Simulation summary

Crystal  Space group  Case  Theory  Remark  Result
CuGaPt2  Fm-3m  -  LDA (VWN)  -  DOS within ~0.2 eV of E_F 0.474 states/eV per atom; mean carrier speed at the Fermi energy 6.299 10⁵ m/s
CoGeTi  P-62m  +3.6% isotropic strain within the (0001) plane  rVV10  doubtful: the average over energy may be far from the value at the Fermi level itself, and can even change the other way  DOS within ~0.2 eV of E_F 0.884 states/eV per atom
Mo5Ti3  Im-3m  -  vdW-DF3-opt1  -  DOS within ~0.2 eV of E_F 1.303 states/eV per atom
Al2AuPdTa2  C2/m  -  AM05  -  DOS within ~0.2 eV of E_F 0.579 states/eV per atom
AgLa3Y2  P4/mmm  -  vdW-DF-cx  -  DOS within ~0.2 eV of E_F 1.522 states/eV per atom
CSnV2  R-3m  -  r2SCAN  -  DOS within ~0.2 eV of E_F 0.903 states/eV per atom; mean carrier speed at the Fermi energy 3.302 10⁵ m/s; directionally averaged bare plasma frequency 4.895 eV; bare in-plane plasma frequency ω_p,ab 5.306 eV; bare c-axis plasma frequency ω_p,c 3.948 eV; directionally averaged resistivity–mean free path product 8.923 10⁻¹⁶ Ω m²
CCuTi2  P6_3/mmc  -  r²SCAN+SOC  -  DOS within ~0.2 eV of E_F 0.901 states/eV per atom
Rh2RuZn  P4/mmm  -  PBEsol  -  DOS within ~0.2 eV of E_F 0.664 states/eV per atom; mean carrier speed at the Fermi energy 4.555 10⁵ m/s; arithmetic mean of the Voigt and Reuss shear moduli 134.4 GPa; Young's modulus (Voigt–Reuss–Hill average) 341.0 GPa; stiffness matrix element C11 484.0 GPa; stiffness matrix element C12 99.68 GPa
HfPd2Sn  Fm-3m  at the lattice parameters of LiPd2Sn  MS2  -  DOS within ~0.2 eV of E_F 0.358 states/eV per atom; mean carrier speed at the Fermi energy 5.404 10⁵ m/s
AlAuGa2Ir2Ti3  Amm2  -  HSE06  -  DOS within ~0.2 eV of E_F 0.246 states/eV per atom
RuSiY2  Amm2  -  vdW-DF3-opt2  -  DOS within ~0.2 eV of E_F 0.610 states/eV per atom; mean carrier speed at the Fermi energy 3.063 10⁵ m/s
Ag3Sc2  I4/mmm  -  r2SCAN  -  DOS within ~0.2 eV of E_F 0.603 states/eV per atom; directionally averaged bare plasma frequency 4.216 eV; bare in-plane plasma frequency ω_p,ab 4.271 eV; bare c-axis plasma frequency ω_p,c 4.103 eV; directionally averaged resistivity–mean free path product 13.45 10⁻¹⁶ Ω m²; product of resistivity and electron mean free path in the ab plane 13.64 10⁻¹⁶ Ω m²
GaNi2Ti3  P4/mmm  -  LDA  -  DOS within ~0.2 eV of E_F 1.046 states/eV per atom
AsMo  P-6m2  -  HSE06  -  DOS within ~0.2 eV of E_F 0.284 states/eV per atom; mean carrier speed at the Fermi energy 8.102 10⁵ m/s
CuO2Sr  Cmcm  -2% isotropic strain within the (010) plane  LDA  doubtful: a missing or small moment may come from starting with too little spin, or none  DOS within ~0.2 eV of E_F 0.175 states/eV per atom
rock-salt NbC  Fm-3m  +2% biaxial strain in the (110) plane  LDA  -  DOS within ~0.2 eV of E_F 0.376 states/eV per atom; mean carrier speed at the Fermi energy 7.794 10⁵ m/s; directionally averaged bare plasma frequency 7.287 eV; directionally averaged resistivity–mean free path product 7.354 10⁻¹⁶ Ω m²; half-trace of the in-plane stress tensor (compression negative) 12.21 GPa
RbNaGa2Si2  P4mm  on the lattice of RbNaAl2Si2  PBEsol  doubtful  DOS within ~0.2 eV of E_F 0.141 states/eV per atom
HTa  Cccm  -  WC  -  DOS within ~0.2 eV of E_F 0.246 states/eV per atom; mean carrier speed at the Fermi energy 6.391 10⁵ m/s
N2Ti3  R3m  -  HSE06  -  DOS within ~0.2 eV of E_F 0.341 states/eV per atom
Cu3Ti  Fm-3m  -  r²SCAN-L  -  DOS within ~0.2 eV of E_F 0.782 states/eV per atom; mean carrier speed at the Fermi energy 3.248 10⁵ m/s
C40 Si2Ta  -  -  WC  -  DOS within ~0.2 eV of E_F 0.369 states/eV per atom
Au2GaTi  P6_3/mmc  -  r²SCAN+SOC  -  DOS within ~0.2 eV of E_F 0.714 states/eV per atom
NbTiVW  F-43m  -1.5% isotropic strain within the (001) plane  vdW-DF3-opt2  -  DOS within ~0.2 eV of E_F 1.618 states/eV per atom; mean carrier speed at the Fermi energy 3.913 10⁵ m/s; ΔE vs. the undeformed cell 5.733 meV atom⁻¹; half-trace of the in-plane stress tensor (compression negative) -4.031 GPa
L12 InNi3  -  -  LDA  -  DOS within ~0.2 eV of E_F 1.189 states/eV per atom; mean carrier speed at the Fermi energy 2.192 10⁵ m/s; electron spin polarization in an energy window around E_F -26.05 %; maximum atom-resolved spin moment 0.173 μB
PdPt3Si2Y2  P3m1  -  PBEsol  -  DOS within ~0.2 eV of E_F 0.431 states/eV per atom; arithmetic mean of the Voigt and Reuss shear moduli 58.40 GPa; Young's modulus (Voigt–Reuss–Hill average) 154.9 GPa; stiffness matrix element C11 250.5 GPa; stiffness matrix element C12 149.7 GPa; stiffness matrix element C13 95.19 GPa
Al2CuNiPt2  R3m  +4.5% shear deformation between [1-100] and [11-20]  HSE06  -  DOS within ~0.2 eV of E_F 0.301 states/eV per atom; ΔE vs. the undeformed cell 0.657 meV atom⁻¹; shear component of the stress tensor 0.243 GPa
Zn3STe2  P-3m1  -  LDA  -  DOS within ~0.2 eV of E_F 0.375 states/eV per atom
MoP2  C2/m  -1.5% biaxial strain in the (001) plane  r2SCAN  -  DOS within ~0.2 eV of E_F 0.194 states/eV per atom; ΔE vs. the undeformed cell 7.493 meV atom⁻¹; half-trace of the in-plane stress tensor (compression negative) -5.746 GPa
CdRh2Zr3  Fmmm  at the lattice parameters of Rh2CdIn3  TPSS  -  DOS within ~0.2 eV of E_F 0.894 states/eV per atom
1T-Te2V  -  -4.5% biaxial strain parallel to (0001), zero out-of-plane strain  rVV10  -  DOS within ~0.2 eV of E_F 0.692 states/eV per atom; mean carrier speed at the Fermi energy 3.042 10⁵ m/s; electron spin polarization in an energy window around E_F 5.86 %; maximum atom-resolved spin moment 0.839 μB; ΔE vs. the undeformed cell 29.75 meV atom⁻¹; half-trace of the in-plane stress tensor (compression negative) -4.420 GPa
Cu2Ir2Pt  C2/m  -  PBEsol  doubtful: it relaxed to a cell whose proportions differ from the given one's by over 8%  DOS within ~0.2 eV of E_F 0.717 states/eV per atom; arithmetic mean of the Voigt and Reuss shear moduli 116.9 GPa; Young's modulus (Voigt–Reuss–Hill average) 306.2 GPa; stiffness matrix element C11 495.2 GPa; stiffness matrix element C12 182.5 GPa; stiffness matrix element C13 161.9 GPa
GeHf3C3Sn  Amm2  -  r2SCAN  -  DOS within ~0.2 eV of E_F 0.331 states/eV per atom